Calculated properties

r²SCAN+rVV10 gives the ligand transfer F* + NbCl5 → Cl* + NbFCl4, which hands Cl to a top Zr atom (originally bonded to 5 F and 3 O) on fluorinated m-ZrO2(-111), F areal density 18.0 × 10¹⁴ cm⁻² (1.33 nm² cell) (remark: the starting site has a lower form; the surface is metastable, as it has a lower form) a Bader atomic charge of the reacting zirconium atom in the transition-state structure of 2.77 e, a Bader atomic charge of the reacting fluorine atom in the transition-state structure of -0.73 e, a Bader atomic charge of the reacting niobium atom in the transition-state structure of 2.50 e and a Bader atomic charge of the reacting chlorine atom in the transition-state structure of -0.66 e.